HSE06 predicts that As2 Ge5 Zn1 (P-4m2) has a formation energy of -0.1 eV/atom.
HSE06+D3 predicts that BiGa2Te2 (R3m) has a volume per atom of 30 A^3/atom.
r2SCAN predicts that P2 Sc1 Zr1 (P4/mmm) has a modulus of rigidity of 81 GPa and a Young's modulus of 198 GPa.
r²SCAN+U predicts that Be4 Fe3 O24 Si6 Zn5 (P1) has a theoretical density of 4.21 g/cm^3 and an energy relative to competing phases of 77 meV per atom.